First-principles data

When an N atom (bonded to 2 C and Si, and to Ru of the surface; one of 2 alike) of intact adsorbed SiMe2(NMe2)2 on clean Ru(0001) (at a coverage of 0.99/nm²) is calculated with r2SCAN on r2SCAN+rVV10 geometries, the net Bader charge of the nitrogen atom in the ground state is -1.43 e, the N Bader charge (core-hole state, incl. hole charge) is -1.30 e and the adsorbate Bader electron gain in the core-hole state (overstates charge transfer) is 0.49.
When As on Al's site in wurtzite AlN (P63mc) (charge -2, atom: N with 3 Al at 1.84 to 1.88 Å and 1 As at 2.02 Å, 2.0 Å from the defect) is calculated with r2SCAN, the net Bader charge on N in the ground state is -2.12 e and the defect-induced change in the Bader charge on nitrogen is 0.28 e.
When the As–P complex (As(N)–P(N)) in gallium nitride (GaN) (defect charge of +2) is calculated with r2SCAN, the atoms-in-molecules (AIM) charge of one nitrogen atom 3.6 Å from the defect's center is -1.60 e, the average partial charge from Bader analysis of 2 gallium atoms 3.6 Å away from the defect center is 1.48 e, the atoms-in-molecules (AIM) charge of one nitrogen atom 3.7 Å from the defect's center is -1.60 e and the atoms-in-molecules (AIM) charge of one nitrogen atom 4.7 Å from the defect's center is -1.58 e.
We ran r2SCAN on Ge on Si's site next to P on Si's site in beta-Si3N4 (P63/m) (charge -1, atom: N with 1 Si at 1.73 Å, 1 P at 1.74 Å and 1 Ge at 1.83 Å, 1.7 Å from the defect) and found that its net Bader charge on N in the ground state is -1.99 e and its defect-induced change in the Bader charge on nitrogen is 0.34 e.
When an N atom (in C9H24N3Zr; bonded to 2 C and Zr; one of 3 alike) of the adsorbed product of the step O-H* + Zr(NEtMe)4 → O-Zr(NEtMe)3* + HNEtMe on SiO2(101) (α-cristobalite, single SiOH: 4.9 nm⁻²) (at a coverage of 0.61/nm²) is calculated with r2SCAN on r2SCAN+rVV10 geometries (remark: the product may have lower forms), the net Bader charge of the nitrogen atom in the ground state is -1.30 e, the N Bader charge (core-hole state, incl. hole charge) is -1.21 e, the adsorbate Bader electron gain in the core-hole state (overstates charge transfer) is 0.12 and the full span of initial-state N 1s XPS shifts within the set of like atoms (highest − lowest) is 0.29 eV.
We ran r2SCAN on r2SCAN+rVV10 geometries on an N atom (bonded to H, C and N, and to Ti of the surface) of intact adsorbed benzotriazole on pristine (001) facet of C54-type TiSi2 (at a coverage of 0.64/nm²) (remark: the thin slab distorts; the surface is metastable, as it has a lower form) and found that its net Bader charge of the nitrogen atom in the ground state is -0.95 e, its N Bader charge (core-hole state, incl. hole charge) is -1.01 e and its adsorbate Bader electron gain in the core-hole state (overstates charge transfer) is 0.60.
We ran r2SCAN on r2SCAN+rVV10 geometries on an N atom (in C6H18HfN3; bonded to 2 C and Hf; one of 3 alike) of the adsorbed product of the step O-H* + Hf(NMe2)4 → O-Hf(NMe2)3* + HNMe2 on (111)-oriented TiN with O on every N site of the next growth layer and H attached to one of every three such O atoms (at a coverage of 1.08/nm²) (remark: an idealized termination; the product may have lower forms; the hole is probably overscreened in this small cell) and found that its N Bader charge (core-hole state, incl. hole charge) is -1.19 e and its adsorbate Bader electron gain in the core-hole state (overstates charge transfer) is 0.34.
We ran r2SCAN on r2SCAN+rVV10 geometries on an N atom (bonded to 2 C and Sn) of intact adsorbed Sn(NMe2)4 on bare NiAl (110) substrate (at a coverage of 1.08/nm²) (remark: partly dissociated, with a bond stretched by over 18%; the hole is probably overscreened in this small cell; a charge-transfer final state, so the main line may lie higher) and found that its N Bader charge (core-hole state, incl. hole charge) is -1.18 e and its adsorbate Bader electron gain in the core-hole state (overstates charge transfer) is 0.68.
We ran r2SCAN on r2SCAN+rVV10 geometries on an N atom (bonded to 2 C and Hf; one of 2 alike) of intact adsorbed Hf(NMe2)4 on hydroxyl-covered monoclinic HfO2(-111) with OH densities of 2.3 nm⁻² (terminal) and 2.3 nm⁻² (bridging) (at a coverage of 0.76/nm²) (remark: at best metastable, as a reacted form is lower) and found that its net Bader charge of the nitrogen atom in the ground state is -1.28 e, its N Bader charge (core-hole state, incl. hole charge) is -1.20 e, its adsorbate Bader electron gain in the core-hole state (overstates charge transfer) is 0.20 and its full span of initial-state N 1s XPS shifts within the set of like atoms (highest − lowest) is 0.26 eV.
We ran r2SCAN on the N–Si complex (N(O)–Si(Al)) in α-alumina (R-3c) (charge 0, atom: N with 1 Si at 1.72 Å and 3 Al at 1.86 to 1.96 Å, part of the defect) and found that its net Bader charge on N in the ground state is -2.30 e.